Sr2Sn [Pnma] was studied in r²SCAN+rVV10, calibrated, where its isomer shift δ(¹¹⁹Sn) equals 1.84 mm/s.
chalcopyrite-type ZnSnP2 was studied in r²SCAN+rVV10, calibrated, where its isomer shift δ(¹¹⁹Sn) equals 1.62 mm/s.